Simulation summary

scalar-relativistic LDA gives the hydrogen–silver neutral-atom pair in isolation (head-on impact, CM-frame energies, lowest electronic state obtained) (remark: not checked against measurements) a r_min(E = 1 eV) of 1.086 angstrom, a r_min(E = 3 eV) of 1.017 angstrom, a r_min(E = 10 eV) of 0.876 angstrom, a r_min(E = 30 eV) of 0.703 angstrom, a r_min(E = 100 eV) of 0.508 angstrom and a r_min(E = 300 eV) of 0.3462 angstrom.